Compound & Symmetry & System & Functional & Mean isomer shift against Ir metal [mm/s] \\
\hline
Nb3WIr4 & Pmmm & 193Ir Mössbauer spectrum & DFT (r2SCAN) & 1.01 \\
Mn2Ir9Zn & P4/mmm & 193Ir Mössbauer spectrum & DFT (r2SCAN) & 0.30 \\
Ca2Ir3ZnAl4 & P-4m2 & 193Ir Mössbauer spectrum & DFT (r2SCAN) & 1.50 \\
PtIr3 & #123 & 193Ir Mössbauer effect & DFT (r2SCAN) & -0.10 \\
Ir3RhNb2 & #65 & 193Ir Mössbauer effect & DFT (r2SCAN) & 0.82 \\
Ga4Ir5Mo & #123 & 193Ir Mössbauer effect & DFT (r2SCAN) & -0.55 \\
skutterudite Ir2Sn3Se3 & - & 193Ir Mössbauer effect & DFT (r2SCAN) & -0.72 \\
Nb2Ir2SnGe & Pm & 193Ir Mössbauer spectrum & DFT (r2SCAN) & 1.13 \\
Ir4Sr7O15 & #4 & 193Ir Mössbauer effect & DFT (r2SCAN) & -0.79 \\
Ir3RhHf4 & #139 & 193Ir Mössbauer effect & DFT (r2SCAN) & 1.72 \\
Ir2RhCr3 & #74 & 193Ir Mössbauer effect & DFT (r2SCAN) & 1.17 \\
Ir4Ca2Ge3Sb & #115 & 193Ir Mössbauer effect & DFT (r2SCAN) & 0.03 \\
GaIrV & #189 & 193Ir Mössbauer effect & DFT (r2SCAN) & 0.56 \\
Ir3Ca2As4 & #69 & 193Ir Mössbauer effect & DFT (r2SCAN) & -0.62 \\
Ir4CoFe & #36 & 193Ir Mössbauer effect & DFT (r2SCAN) & 0.45 \\
ZnIr3Ti4 & #69 & 193Ir Mössbauer effect & DFT (r2SCAN) & 1.55 \\